Simulation summary

According to r²SCAN, B at the (11-21)[1-100] symmetric tilt grain boundary of hcp Ru (substituting on the most open Ru site, one solute atom per 0.84 nm²) (remark: this method missed its lab check) has a segregation energy relative to an interstitial site in bulk Ru (negative = favorable segregation) of -0.05 eV.